First-principles data

Task: estimate the r2SCAN+rVV10 with HSE06 band edges result for a film of Mo3Ga(110) on Pb3O4(100) (remark: this method failed a lab check: a barrier's change between two metals on one substrate).
Answer: electron barrier -0.00239 eV and hole barrier 1.74 eV

Q: What does r2SCAN with HSE06 band edges give for a Mg/BP(110) stack (remark: this method failed a lab check: a barrier's change between two contacts on one III–V crystal; this method failed a lab check: a barrier's change between two nitrides or other such compounds on Si or Ge)?
A: The electron barrier is 1.41 eV and the hole barrier is 0.540 eV.

Q: What does r2SCAN with HSE06 band edges give for a Sc3Si5/InAs(110) stack (remark: this method failed a lab check: a barrier's change between two contacts on one III–V crystal; this method failed a lab check: a barrier's change between two nitrides or other such compounds on Si or Ge)?
A: The electron barrier is -0.409 eV and the hole barrier is 0.658 eV.

Task: estimate the r2SCAN+rVV10 with HSE06 band edges result for a film of Pt(111) on AgInO2(01-12) (remark: this method failed a lab check: a barrier's change between two metals on one substrate).
Answer: electron barrier 0.311 eV and hole barrier 1.31 eV

Q: What does r2SCAN+rVV10 with HSE06 band edges give for a film of CoGa(110) on MgO(100), fit 2 (remark: this method failed a lab check: a barrier's change between two metals on one substrate)?
A: The electron barrier is 3.95 eV and the hole barrier is 2.75 eV.

Task: estimate the r2SCAN+rVV10 with HSE06 band edges result for Im-3m W(110) on Immm Sr2PdO3(001), fit 2 (remark: this method failed a lab check: a barrier's change between two metals on one substrate).
Answer: electron barrier 0.943 eV and hole barrier 1.09 eV

Q: What does r2SCAN+rVV10 with HSE06 band edges give for a film of V2AlC(0001) on BaGeO3(001) (remark: this method failed a lab check: a barrier's change between two metals on one substrate)?
A: The electron barrier is 1.14 eV and the hole barrier is 4.37 eV.

Task: estimate the r2SCAN+rVV10 with HSE06 band edges result for a film of Al(110) on GeS2(001) (remark: this method failed a lab check: a barrier's change between two metals on one substrate).
Answer: electron barrier 1.07 eV and hole barrier 2.39 eV

Task: estimate the r2SCAN+rVV10 with HSE06 band edges result for a film of Mo3B2(201) on cubic GeTe(110) (remark: this method failed a lab check: a barrier's change between two metals on one substrate).
Answer: electron barrier 0.491 eV and hole barrier -0.210 eV

Q: What does r2SCAN+rVV10 with HSE06 band edges give for a film of HfC(100) on BAs(110) (remark: this method failed a lab check: a barrier's change between two metals on one substrate)?
A: The electron barrier is 1.62 eV and the hole barrier is 0.134 eV.

Task: estimate the r2SCAN+rVV10 with HSE06 band edges result for P6/mmm TaB2(10-12) on Pmn21 Cu2ZnSiS4(110) (remark: this method failed a lab check: a barrier's change between two metals on one substrate).
Answer: electron barrier 1.86 eV and hole barrier 0.839 eV

Q: What does r2SCAN+rVV10 with HSE06 band edges give for a film of Co2MnGa(100) on Ba2ZnN2(001) (remark: this method failed a lab check: a barrier's change between two metals on one substrate)?
A: The electron barrier is 0.904 eV and the hole barrier is 0.279 eV.